[r²SCAN] V4Ni15Cu (P4/mmm): mean Bader charge on vanadium atoms = 1.15 e, mean Bader charge on nickel atoms = -0.31 e, mean Bader charge on copper atoms = 0.02 e
[r²SCAN] CaCd4F10 (I4/mmm): mean Bader charge on calcium atoms = 1.69 e, mean Bader charge on cadmium atoms = 1.53 e, mean Bader charge on fluorine atoms = -0.78 e